{"compound": "TiSiC2", "space_group": "#160", "system": "N substituting for C (N_C) (next to 1 Si and 3 Ti), 1 of 14 replaced", "method": "r2SCAN meta-GGA", "substitutional energy [eV]": -2.41}
{"compound": "Co2CsAs2", "space_group": "#139", "system": "Ni substituting for Co (Ni_Co), 1 of 10 replaced", "method": "r2SCAN meta-GGA", "a-axis lattice constant [Å]": 3.799, "lattice constant c [Å]": 15.00, "mean dopant–neighbour distance over the 4 closest atoms [Å]": 2.323, "relative variation of the volume per atom [%]": 0.539}
{"compound": "MnFe2", "space_group": "P-3m1", "system": "(0001) surface, 4.9 Å film", "method": "DFT (PBE)", "total magnetic moment per atom [μB per atom]": 1.58}
{"compound": "Pb5Se4Te", "space_group": "C2/m", "method": "HSE06@PBE", "theoretical minimum direct band gap [eV]": 0.661}
{"compound": "SnGe3Se2Te2", "space_group": "Pm", "system": "neutral Ge vacancy (site 1 of 3), 32-atom cell, from the pure elements", "method": "RPBE", "remark": "doubtful: it includes the strain energy of another functional's geometry", "formation energy E_f [eV]": 0.48}
{"compound": "ScCu2InO4", "space_group": "P-3m1", "system": "neutral Cu-on-In antisite, under -1% of biaxial strain in the (0001) plane, 32-atom cell", "method": "optB88-vdW", "net spin magnetization integrated over the cell [μ_B]": 1.994, "maximum atom-resolved spin moment [μ_B]": 0.740}
{"compound": "Ga3InAl2N6", "space_group": "#12", "method": "PET-OMat-S (machine-learned potential)", "bulk modulus B0 [GPa]": 201}
{"compound": "ordered In0.5Ga1.5O3", "space_group": "#146", "method": "DFT (PBEsol)", "E_form [eV atom⁻¹]": -1.83}